Simulation summary

Within r²SCAN-L, the (010) facet of monoclinic CdCu2GeS3Te (No. 8) (film thickness 15.8 Å) is found to have an electron affinity (EA) of 4.4 eV.
Within r²SCAN+SOC, a neutral magnesium vacancy defect (next to 3 Hf, 3 Mg and 8 Pt) in trigonal Pt3HfMg2 (No. 164) (supercell size: 36 atoms) is found to have a mean density of states in a window of roughly ±0.4 eV centred on EF of 0.447 states/eV per atom.
Within DFT (PBEsol), the (001) facet of tetragonal AlMnSi (No. 129) (film thickness 11.4 Å) is found to have a mean density of states in a window of roughly ±0.2 eV centred on EF of 0.638 states/eV per atom, a DOS spin polarization near EF of -28.03 % and a maximum local spin moment of 1.703 Bohr magnetons.
Within r2SCAN meta-GGA, Au4Si (C2221) is found to have a formation enthalpy of 0.0 eV per atom.